Simulation summary

Task: estimate the SevenNet-0 (machine-learned potential) result for a Cd dopant on an Ag site (Cd_Ag) in Ag3VS3Se (space group R3m, no. 160) (sublattice concentration 1/12).
Answer: substitution energy E_sub -0.73 eV

Q: What does SCAN+rVV10 give for a Mn dopant on an Al site (MnAl) (next to 1 C and 3 N) in Al6C3N2 (space group R-3m, no. 166) (sublattice concentration 1/24) (remark: doubtful: it includes the strain energy of another functional's geometry)?
A: The substitution energy E_sub is 2.21 eV.

Task: estimate the SevenNet-0 (machine-learned potential) result for Pb substituting for Nb in L12 NbRu3 (space group Pm-3m) (1 in 8).
Answer: substitution energy E_sub 2.56 eV

Task: estimate the optPBE-vdW result for Ni substituting for Fe (site 4 of 4) in NbMo3Fe8 (space group P3m1) (1 in 24) (remark: doubtful: it includes the strain energy of another functional's geometry).
Answer: substitution energy E_sub 0.17 eV

Q: What does r2SCAN meta-GGA give for P substituting for O (site 4 of 4) in K6CuSi2O8 (space group P-1) (1 in 16) (remark: doubtful: two programs disagree under PBEsol)?
A: The substitution energy E_sub is 5.52 eV.

Q: What does DFT (PBEsol) give for a Zn dopant on an Al site (ZnAl) (10-fold site) in NiAl2 (space group I4/mmm, no. 139) (sublattice concentration 1/20)?
A: The substitution energy E_sub is 0.85 eV.

Q: What does HSE06 hybrid DFT give for a Hg dopant on an In site (HgIn) in ScInMnSe3 (space group Cmcm, no. 63) (sublattice concentration 1/6) (remark: not the ground state; doubtful: it includes the strain energy of another functional's geometry)?
A: The substitution energy E_sub is 0.54 eV.

Task: estimate the r2SCAN+D3(BJ) result for Se substituting for S (site 3 of 6) in Sn2S3Te (space group P3m1) (1 in 18).
Answer: substitution energy E_sub 0.19 eV

Q: What does r2SCAN+SOC give for a Mg dopant on an Ag site (MgAg) in Ca2Ag (space group I4/mmm, no. 139) (sublattice concentration 1/9)?
A: The substitution energy E_sub is 0.63 eV.

Q: What does DFT (PBEsol) give for a Cr dopant on a Ti site (CrTi) (site 2 of 2) in gamma-trititanium pentoxide (sublattice concentration 1/12) (remark: doubtful)?
A: The substitution energy E_sub is 2.63 eV.

Q: What does DFT (PBEsol) give for a H dopant on an O site (HO) in Ca4AsBiO (space group I4mm, no. 107) (sublattice concentration 1/5)?
A: The substitution energy E_sub is 5.64 eV.

Task: estimate the PET-OMat-S (machine-learned potential) result for a Cu dopant on a Cr site (CuCr) in Cr2Ir (space group Fd-3m, no. 227) (sublattice concentration 1/16).
Answer: substitution energy E_sub 0.99 eV

Q: What does r2SCAN meta-GGA give for Mo substituting for V in rutile VO2 (space group P42/mnm) (1 in 8)?
A: The substitution energy E_sub is 1.36 eV.

Task: estimate the HSE06 hybrid DFT result for a Zn dopant on an Al site (ZnAl) in Ca3Al2Si2 (space group C2/m, no. 12) (sublattice concentration 1/10).
Answer: substitution energy E_sub 0.01 eV

Task: estimate the HSE06 hybrid DFT result for a Cu dopant on an Ag site (CuAg) in SrAg2GaGe (space group I4mm, no. 107) (sublattice concentration 1/10) (remark: doubtful: it includes the strain energy of another functional's geometry).
Answer: substitution energy E_sub 0.04 eV

Task: estimate the r2SCAN meta-GGA result for a Bi dopant on a Te site (BiTe) (next to 4 Ge and 2 Sn) in Sn3Ge3Se4Te2 (space group Cm, no. 8) (sublattice concentration 1/6) (remark: doubtful).
Answer: substitution energy E_sub 1.07 eV

Q: What does r2SCAN meta-GGA give for a Se dopant on a P site (SeP) in ordered In0.25Ga0.5Al0.25P (space group I-4, no. 82) (sublattice concentration 1/16)?
A: The substitution energy E_sub is 0.84 eV.

Q: What does r2SCAN meta-GGA give for Hg substituting for In (next to 4 As) in In2Al5P2As5 (space group Cm) (1 in 6) (remark: doubtful)?
A: The substitution energy E_sub is 1.52 eV.

Q: What does r2SCAN meta-GGA give for an Al dopant on an In site (AlIn) (site 1 of 2) in ordered In0.5Ga0.5As (space group Pmm2, no. 25) (sublattice concentration 1/6)?
A: The substitution energy E_sub is -0.54 eV.

Q: What does MS1 give for a Sc dopant on a Nb site (ScNb) in Nb2Zn3Ga (space group R-3m, no. 166) (sublattice concentration 1/8) (remark: doubtful: it includes the strain energy of another functional's geometry)?
A: The substitution energy E_sub is -0.12 eV.

Q: What does PET-OMat-S (machine-learned potential) give for a Ti dopant on a Sc site (TiSc) (12-fold site) in Sc6ZnTe2 (space group P-62m, no. 189) (sublattice concentration 1/18)?
A: The substitution energy E_sub is 0.41 eV.

Task: estimate the DFT (PBEsol) result for a P dopant on a Te site (PTe) (next to 3 Cd and 1 Zn) in ordered Cd0.2Zn0.8Se0.4Te0.6 (space group Cm, no. 8) (sublattice concentration 1/9).
Answer: substitution energy E_sub 0.84 eV

Q: What does HSE06 hybrid DFT give for Ge substituting for Sb (4-fold site) in BaPdAgSb2 (space group Cmme) (1 in 12)?
A: The substitution energy E_sub is 0.51 eV.

Q: What does r2SCAN+rVV10 give for Zn substituting for Ag (8-fold site) in Mg5Ag4Cu (space group P4/mmm) (1 in 16) (remark: doubtful: it includes the strain energy of another functional's geometry)?
A: The substitution energy E_sub is 0.23 eV.

Q: What does HSE06 hybrid DFT give for Pb substituting for Zr (site 2 of 2) in SrHfZr2N4 (space group R3m) (1 in 8) (remark: doubtful: it includes the strain energy of another functional's geometry)?
A: The substitution energy E_sub is 7.08 eV.

Task: estimate the HSE06 hybrid DFT result for a Zn dopant on a Ga site (ZnGa) in CaRh2GaSi (space group P4/nmm, no. 129) (sublattice concentration 1/6) (remark: doubtful: it includes the strain energy of another functional's geometry).
Answer: substitution energy E_sub 0.50 eV

Q: What does HSE06 hybrid DFT give for a C dopant on a N site (CN) (site 2 of 4) in ordered Ga1.25Al0.75NP (space group R3m, no. 160) (sublattice concentration 1/12) (remark: doubtful: it includes the strain energy of another functional's geometry)?
A: The substitution energy E_sub is 2.27 eV.

Q: What does HSE06 hybrid DFT give for an In dopant on a Zn site (InZn) (site 4 of 4) in HgZn2Se3 (space group P3m1, no. 156) (sublattice concentration 1/12) (remark: doubtful: it includes the strain energy of another functional's geometry)?
A: The substitution energy E_sub is 1.33 eV.

Q: What does HSE06 hybrid DFT give for an Au dopant on an Ag site (AuAg) in Pd2AgSe4 (space group I41/amd, no. 141) (sublattice concentration 1/4)?
A: The substitution energy E_sub is 0.17 eV.

Q: What does MACE-MPA-0 (machine-learned potential) give for a Cd dopant on an Ag site (CdAg) (next to 9 Ag and 5 Sc) in Sc2Ag3 (space group I4/mmm, no. 139) (sublattice concentration 1/15)?
A: The substitution energy E_sub is 0.20 eV.

Task: estimate the DFT (PBEsol) result for a Cr dopant on a Mn site (Cr_Mn) in V3Mn2Fe (space group P4/mmm, no. 123) (sublattice concentration 1/8).
Answer: substitution energy E_sub 0.21 eV

Q: What does r2SCAN+SOC give for a Hf dopant on a La site (HfLa) (site 1 of 2) in LaZnSn (space group P63/mmc, no. 194) (sublattice concentration 1/12)?
A: The substitution energy E_sub is 2.77 eV.